First-principles data

According to hybrid DFT (HSE06), manganese-site nickel (NiMn) in namansilite (NaMnSi₂O₆) (1 out of 4) has a substitution energy of 2.07 eV.

According to DFT (r2SCAN), aluminum-site tin (SnAl) (site 1 of 2) in scandium aluminum nitride (ScAlN₂) [P3m1] (1 out of 8) has a substitution energy of 4.76 eV.

According to hybrid DFT (HSE06), Mn substituting for Fe (next to 4 B, 8 Co, 1 Fe and 2 Ni) in Fe3Co4NiB4 [Cmm2] (1 in 9) (remark: doubtful: it includes the strain energy of another functional's geometry) has a substitution energy of 0.11 eV.

According to DFT (LDA), In substituting for Cd (site 1 of 5) in Cd5ZnS6 [Pm] (1 in 20) (remark: doubtful: it includes the strain energy of another functional's geometry) has a substitution energy of 0.78 eV.

According to hybrid DFT (HSE06), carbon-site nitrogen (NC) in Zr₃C₂S [P6₃/mmc] (1 out of 16) has a substitution energy of -1.18 eV.

At the r2SCAN+SOC level, sulfur-site phosphorus (PS) in Mg₂Zn₂STe₃ [Pm] (1 out of 4) shows a substitution energy of 2.41 eV.

At the r2SCAN+rVV10 level, Pb substituting for As (site 1 of 2) in Sc4As3Te [P63/mmc] (1 in 18) shows a substitution energy of 2.75 eV.

At the DFT (r2SCAN) level, W substituting for Nb (8-fold site) in TaNb6Ru7 [P-1] (1 in 12) shows a substitution energy of 1.16 eV.

At the SevenNet-0 (machine-learned potential) level, zinc-site nickel (NiZn) in La-Pt-Zn compound LaPt₂Zn₃ [P6/mmm] (1 out of 18) shows a substitution energy of 0.37 eV.

According to DFT (r2SCAN), Ca substituting for W (12-fold site) in W [Pm-3n] (1 in 32) has a substitution energy of 5.04 eV.

At the DFT (LDA) level, Sb substituting for S in CsSnTe2S [P-1] (1 in 6) (remark: doubtful: it includes the strain energy of another functional's geometry) shows a substitution energy of 1.90 eV.

According to DFT (PBEsol), B substituting for C (next to 3 Ti and 3 Zr) in Zr2Ti2VC5 [R-3m] (1 in 20) has a substitution energy of 1.03 eV.

According to r2SCAN+SOC, tantalum-site bismuth (BiTa) (site 1 of 2) in Ta₂TiSiC₄ [P3m1] (1 out of 8) has a substitution energy of 4.87 eV.

At the r2SCAN+rVV10 level, Pd substituting for Cu in Hf3Cu2Al7 [C2/m] (1 in 6) shows a substitution energy of -1.54 eV.

At the PET-MAD-S 1.6 (machine-learned potential) level, iridium-site palladium (PdIr) in Cr-Ir compound CrIr [P6̄m2] (1 out of 18) shows a substitution energy of 1.05 eV.

According to DFT (r2SCAN), lead-site copper (CuPb) in Pb₃Ga₃Ge₂SbO₁₄ [P321] (1 out of 6) has a substitution energy of 2.63 eV.

At the DFT (PBEsol) level, tin-site antimony (SbSn) (12-fold site) in Zr-Ti-Sn compound ZrTi₆Sn₄ [C2/m] (1 out of 12) shows a substitution energy of -0.37 eV.

According to PET-MAD-S 1.6 (machine-learned potential), selenium-site bismuth (BiSe) (site 4 of 4) in 4H-NbSe₂ (1 out of 24) (remark: doubtful: it includes the strain energy of another functional's geometry) has a substitution energy of 1.95 eV.

At the SevenNet-l3i5 (machine-learned potential) level, indium-site germanium (GeIn) in magnesium indium gallium oxide (MgInGaO₄) [Imma] (1 out of 4) shows a substitution energy of 0.59 eV.

At the DFT (PBEsol) level, molybdenum-site titanium (Ti_Mo) in Ta-V-Mo-Ru compound TaVMoRu [P4mm] (1 out of 8) shows a substitution energy of 0.15 eV.

According to PET-OMAD-S+D3(BJ) (machine-learned potential), magnesium-site scandium (ScMg) in Cs-K-Mg-Pb compound CsK₃Mg₂Pb₂ [Pm] (1 out of 8) has a substitution energy of 1.06 eV.

According to PET-MAD-S 1.6 (machine-learned potential), bismuth-site selenium (SeBi) (4-fold site) in iridium bismuth oxide (IrBi₃O₇) [Cmcm] (1 out of 12) (remark: doubtful: the cell's symmetry or starting geometry may have kept it from a lower structure) has a substitution energy of 3.10 eV.

At the hybrid DFT (HSE06) level, tantalum-site gallium (GaTa) in tantalum telluride (TaTe₄) [C2/c] (1 out of 6) (remark: doubtful: it includes the strain energy of another functional's geometry) shows a substitution energy of 2.07 eV.

According to hybrid DFT (HSE06), germanium-site gallium (GaGe) in titanium iridium germanide (Ti₃Ir₂Ge₃) [P6̄2m] (1 out of 9) has a substitution energy of 0.11 eV.

According to DFT (r2SCAN), germanium-site bismuth (BiGe) in orthorhombic MgGeN₂ [Pna2₁] (1 out of 8) has a substitution energy of 4.34 eV.

According to DFT (PBEsol), Sn substituting for In (next to 4 N) in In3AlN3P [P3m1] (1 in 12) has a substitution energy of 0.71 eV.

At the DFT (PBEsol) level, mercury-site indium (InHg) (site 4 of 4) in mercury zinc telluride (Hg₄Zn₃Te₇) [Cm] (1 out of 12) (remark: doubtful) shows a substitution energy of 0.19 eV.

At the r2SCAN+rVV10 level, cobalt-site nickel (NiCo) (11-fold site) in calcium cobalt arsenide (CaCo₆As₄) [P6̄m2] (1 out of 18) shows a substitution energy of -0.26 eV.

At the WC level, lutetium-site yttrium (YLu) in double perovskite Sr₂LuBiO₆ (1 out of 4) (remark: doubtful: it includes the strain energy of another functional's geometry) shows a substitution energy of -0.07 eV.

According to hybrid DFT (HSE06), phosphorus-site antimony (SbP) (next to 3 Hf, 1 Sc and 2 Y) in yttrium scandium hafnium phosphide (YScHf₂P₄) [P2/m] (1 out of 16) has a substitution energy of 2.10 eV.

According to DFT (r2SCAN), oxygen-site carbon (CO) in calcium iridium oxide (Ca₄IrO₆) [R3̄c] (1 out of 24) has a substitution energy of 5.51 eV.

At the hybrid DFT (HSE06) level, gallium-site zinc (ZnGa) (site 1 of 3) in GaAlAsSb [Cm] (1 out of 9) (remark: doubtful: it includes the strain energy of another functional's geometry) shows a substitution energy of 0.68 eV.